SnMnCaO₄ [Imma] was studied in r2SCAN+U, where its Sn–O nearest-neighbor distance equals 2.04 Å, its Mn–O nearest-neighbor distance equals 2.19 Å and its Ca–O nearest-neighbor distance equals 2.20 Å.

ZnCo₅Ge₃ [P6₃/mcm] was studied in r2SCAN, where its magnetization equals 0.50 T and its electron spin polarisation at εF equals -39 %.

Within r2SCAN+U, K3Zn2NiF9 [P-3m1] is found to have a hole effective mass in the ab plane of 1.2 mₑ and a mh* (∥ c) of 1.2 mₑ.

Sn₂RhLa [Cmcm] was studied in r2SCAN, where its Rh–Sn nearest-neighbor distance equals 2.55 Å and its La–Sn nearest-neighbor distance equals 3.46 Å.

Within r2SCAN, Zr4FeZn3 [P4/mmm] is found to have a Zr–Fe nearest-neighbor distance of 2.79 Å and a Zr–Zn nearest-neighbor distance of 2.87 Å.

KCu₃O₁₀As₂ [C2/m] was studied in r2SCAN, where its effective mass of electrons equals 2.30 mₑ.

Within r2SCAN, Fe2MnGe [F-43m] is found to have an interband ε2 at 3 eV of 13 and an interband ε2 at 5 eV of 7.4.

KTl2Co2F7 [C2] was studied in r2SCAN+U, where its electron density-of-states effective mass equals 2.3 mₑ, its effective density of states for electrons at room temperature equals 8.9e+19 cm⁻³, its ΔE to next CB (same spin) equals 0.01 eV, its hole effective mass equals 34 mₑ, its valence-band density-of-states effective mass equals 19 mₑ and its valence band effective density of states Nv at room temperature equals 2.1e+21 cm⁻³.